First-principles data

Mg₂Cd₂Zn₂SeS₅ (P1, No. 1); r2SCAN+D3(BJ) (remark: doubtful: it includes the strain energy of another functional's geometry); alloy formation enthalpy from the Cm parent compounds MgCdZnSe₃ and MgCdZnS₃: -0.497 meV atom⁻¹